At the rev-vdW-DF2 level, the reaction ScHCp2* + H* → ScCp2* + H2* on Al/Sc-terminated Al3Sc(111) (remark: this method missed its lab check; only an estimate, as no saddle converged) shows an activation energy E$_{a}$ (reference: reactants adsorbed separately) of 1.18 eV.
According to PBE0-D3(BJ), the gas-phase reaction Ag(NEtMe) → AgH + MeN=CHMe (remark: not checked against measurements) has a ΔH‡ (298 K), one step of 145.8 kJ/mol and a ΔS^‡ for one step at 298 K, 1 bar of 1 J/(mol K).
According to rev-vdW-DF2, Ir(acac)2(ads) on Ir(211) (acac: acetylacetonate) has a minimum Ir(ads)-Ir(surf) bond distance of 2.57 Å, a shortest C–Ir bond length between adsorbate and surface of 2.15 Å, a shortest O–Ir bond length between adsorbate and surface of 2.00 Å, a longest intra-adsorbate C-C bond length of 1.51 Å, a maximum C-O bond length within the adsorbate of 1.39 Å and a maximum Ir-O bond length within the adsorbate of 2.23 Å.
According to PBE0-D3(BJ)/SMD//B3LYP-D4, the acid hydrolysis of the Si–Si bond in the silicon cluster model Si(SiH$_{3}$)F$_{2}$-SiH$_{3}$ by H$_{3}$O⁺ in aqueous solution (1 M etchant, +3 explicit H2O, direct reaction, no adduct formed) (remark: this method missed its lab check; the change with temperature is unreliable; probably too high, as the hydronium must stay beside the bond) has a common logarithm of the transition-state theory (TST) rate per bond per second in 1 molar etchant at 80 °C of -11.2 and a common logarithm of the transition-state theory (TST) rate per bond per second in 1 molar etchant at 160 °C of -8.5.
At the r²SCAN+rVV10 level, a Cl atom (bonded to Hf, and to Ru of the surface; one of 4 alike) of intact adsorbed HfCl4 on bare (110) face of RuAl (areal coverage of 1.00 per square nanometer) (remark: at best metastable, as a reacted form is lower) shows an internuclear distance of the chlorine-hafnium bond of 2.46 Å, a d(Cl–Ru_surf) of 2.50 Å and a vertical distance above the highest heavy atom of the adsorbate-free surface of 2.6 Å.
According to r²SCAN+rVV10, the reaction SiH2Cl2(g) → SiH2Cl* + Cl* (dissociative adsorption) at the two atoms of one dimer (bare Si and bare Si) on otherwise Br-covered Si(001)-2×1 (2.36 nm² cell) (remark: not checked against measurements) has a ΔE$_{ads}$ before reaction (negative if bound) of -0.65 eV and a ΔE$_{rxn}$ from the separated reactants to the product of -2.19 eV.
At the harmonic transition-state theory on optB88-vdW//rev-vdW-DF2 level, on Rh(211), the step Rh(cyclo-C(CH$_{2}$)CHCHCHCH)(a) → Rh(a) + cyclo-C(CH$_{2}$)CHCHCHCH(a) (remark: the same calculation in rev-vdW-DF2 missed its lab check on barriers) shows a base-10 logarithm of the forward reaction rate constant in s⁻¹ at 200 °C of 7.8, a base-10 logarithm of the forward reaction rate constant in s⁻¹ at 300 °C of 8.7, a base-10 logarithm of the forward reaction rate constant in s⁻¹ at 400 °C of 9.3 and a log10 of the reverse rate coefficient in s⁻¹ per surface site at 300 °C, for unit coverages of the reacting species of 9.4.
At the HSE06 level, a N vacancy (V$_{N}$) in β-silicon nitride (nitrogen site having 3 silicon neighbours, mean distance 1.73 Å, excess of spin-up over spin-down worth 0 μB at charge +3 and 1 μB at charge +2) (remark: one charge is never the lowest (negative U); such values missed their lab check) shows a 0 K emission peak width (FWHM) for capture of a CBM electron by the +3 charge state of 0.63 eV.
At the PBEsol on r²SCAN+rVV10 geometries level, an unsupported (111) nanosheet of 5 cation layers taken from the cubic P$\bar{4}$3m polymorph of HfO$_{2}$ (at +1.5% biaxial strain, bare, held to its symmetry) (remark: not checked against measurements; keeps its phase only while its symmetry is held) shows a surface energy (mean of both faces, relative to the equally strained crystal) of 1.3 J m⁻², a total energy minus that of the strain-free bulk P21/c structure of 539.2 meV per cation and a vacuum level (VL) offset of the +P face with respect to the −P face of 0.05 eV.
According to ωB97M-V//r²SCAN+rVV10, the reaction Ga* + 3 F* + 2 PEt3(g) → Ga vacancy + GaF3(PEt3)2(g) at a top Ga atom (originally bonded to 3 F and 2 O) on surface-fluorinated β-Ga$_{2}$O$_{3}$(010), 11.6 F nm⁻² (surface area of 1.37 nm² per cell) (remark: not checked against measurements; the surface is metastable, as it has a lower form) has an overall reaction energy, normalised to the number of atoms removed of 2.33 eV.
According to HSE06 on r²SCAN+rVV10 geometries, Sc-doped zinc-blende AlN (25% of cations replaced) (cell and ions relaxed to zero stress, single Al$_{36}$Sc$_{12}$N$_{48}$ SQS cell) (remark: not checked against measurements) has a VBM position with the wurtzite VBM as zero, anion-aligned of -0.19 eV and a conduction-band offset relative to the wurtzite phase, aligned at the anions of -0.81 eV.
According to r²SCAN+rVV10, a vacancy of S beside a vacancy of S across the layer in free-standing monolayer SnS (puckered) (remark: such values missed their lab check) has a (1+/0) donor level above the valence band of 0.56 eV, a donor ionization energy (1+/0) of 1.31 eV, a CTL (+1/0) w.r.t. vacuum of -4.40 eV, an acceptor ionization energy (0/1-) of 1.44 eV, a (0/1-) acceptor level below the conduction band of 0.43 eV and a CTL (0/-1) w.r.t. vacuum of -3.51 eV.
According to ωB97M(2)//PBE0-D3(BJ), the gas-phase reaction ZnH(NMe2) → Zn + HNMe2 (remark: not checked against measurements) has a ΔH‡ (298 K), one step of 253.9 kJ/mol.
At the r²SCAN-D4/SMD//B3LYP-D4 with no outer waters level, the aqueous ligand exchange reaction [WO$_{2}$(HPO$_{4}$)(OH)$_{2}$(H$_{2}$O)]²⁻ + H$_{3}$PO$_{4}$ → [WO$_{2}$(HPO$_{4}$)(H$_{2}$PO$_{4}$)(OH)(H$_{2}$O)]²⁻ + H$_{2}$O (ligand, in any protonation state: phosphate) (remark: not checked against measurements, and ωB97M-V/SMD's mean absolute error on binding constants is 8.1 log units) shows a log10(K$_{eq}$) at T = 25 °C of 9.8.
According to HISS, a Cd dopant on a Si site (Cd$_{Si}$) in zinc-blende Si$_{0.5}$Ge$_{0.5}$ (ordered alloy, total magnetic moment 1 μB for q = -1 and 0 μB for q = -2) (remark: such values missed their lab check) has a Franck–Condon energy E$_{FC}$ in final charge state -1, from the ground-state geometry of initial charge state -2 of 0.15 eV, a Huang–Rhys factor S for relaxation in charge state -1 from the geometry of charge state -2 of 8.0, an effective phonon energy ħΩ in charge state -1, along the -1/-2 configuration coordinate of 19 meV, a Franck–Condon energy E$_{FC}$ in final charge state -2, from the ground-state geometry of initial charge state -1 of 0.18 eV, a Huang–Rhys factor S for relaxation in charge state -2 from the geometry of charge state -1 of 8.1 and an effective phonon energy ħΩ in charge state -2, along the -1/-2 configuration coordinate of 22 meV.
At the PBEsol level, a Ti dopant on a Ga site (Ti$_{Ga}$) in wurtzite gallium nitride (defect charge of +1) (remark: from a small supercell, whose images affect the defect strongly) shows a titanium–nitrogen distance for the 4 closest nitrogen neighbors of 1.93 Å and a Ti–N stretching force constant for the 4 nearest N neighbors of 12.0 eV/Å².